Compound; Symmetry; System; Theory; Remark; Result
BaSF; P4/nmm; (113) face; r2SCAN meta-GGA; perhaps lowered by a distortion; specific surface energy 0.04 J/m2
BaTl₂O; P4/nmm; -; r2SCAN meta-GGA; -; formation energy per atom -1.34 eV per atom
SrSbO₂Br; Cmcm; (010) face; r2SCAN meta-GGA; -; E_vac − E_VBM 6.09 eV
Ba₃(AsO₄)₂; R-3m; temperature: 300; r2SCAN meta-GGA; -; "largest eigenvalue of κ_lat (r2SCAN, phonon BTE, T = 300 K) 1.51 W m⁻¹ K⁻¹; average lattice thermal conductivity κL at 300 K without isotope scattering (Boltzmann transport equation, r2SCAN) 1.42 W m⁻¹ K⁻¹; four-phonon scattering rate of heat-carrying phonons normalized to their total rate at 300 K (Boltzmann equation, r2SCAN functional) 23.3 %; Λ50 at 300 K (phonon BTE, r2SCAN) 6.6 nm; lattice contribution to the thermal conductivity along a at 300 K (Boltzmann transport, r2SCAN functional) 1.37 W m⁻¹ K⁻¹; r2SCAN lattice thermal conductivity κL in the b direction at 300 K from the phonon Boltzmann equation 1.37 W m⁻¹ K⁻¹"
Cs₂WO₂Cl₄; Imm2; -; r2SCAN meta-GGA; -; cell volume per atom 28.9 Å^3/atom
Ca5PtAu2; Pbam; -; r2SCAN, from the optical spectrum; -; free-carrier plasma frequency ωp 3.04 eV
Cs₄Cd₂GeSiTe₈; Pca2₁; (201) face; r2SCAN+rVV10; perhaps lowered by a distortion; specific surface energy 0.34 J/m2
MgBe₂Se₃; Cc; temperature: 300, grain: 20; Boltzmann equation in r2SCAN+rVV10; -; "directionally averaged lattice thermal conductivity κL at 300 K from the r2SCAN phonon BTE 19.35 W m⁻¹ K⁻¹; κ_lat along the lowest-conductivity axis (T = 300 K, BTE, r²SCAN) 18.93 W m⁻¹ K⁻¹; ratio of κL in the most conductive direction to that in the least conductive at 300 K (Boltzmann transport, r²SCAN) 1.05; average relative linewidth ⟨Γ/ω⟩ at 300 K from the r2SCAN phonon Boltzmann equation 0.57 %; r2SCAN BTE coherent share of κ_lat at 300 K 0.97 %; direction-averaged lattice thermal conductivity κL for 20 nm grains at 300 K from dispersion-corrected r2SCAN 4.2 W m⁻¹ K⁻¹"
Nb₆SiSb; F4₁32; -; anisotropic Eliashberg theory in r2SCAN; -; superconducting transition temperature from anisotropic Eliashberg theory with the r2SCAN functional 8.6 K
BiAuP₂S₆; R3; -; r2SCAN meta-GGA; -; bulk elastic modulus 20 GPa
SnBrF; Pna2₁; -; DD-r2SCANH with spin-orbit coupling; -; bandgap difference (lowest direct − fundamental, DD-r2SCANH) 0.07 eV
half-Heusler TiRhBi; -; -; r2SCAN meta-GGA; -; "mass density 9.88 g cm⁻³; formation energy with respect to competing phases -60 meV per atom; E_coh 4.74 eV per atom"